First-principles data

r²SCAN gives Ca2AlSi2 (P4/mbm, no. 127) a D(EF) of 0.42 per eV per atom.